Simulation summary

bare Ge(111), with adatoms and rest atoms (2×2) by r2SCAN on r2SCAN+rVV10 geometries (remark: the real surface's full reconstruction is left out) → out-of-plane ε_∞ in the middle of a thin slab 17.8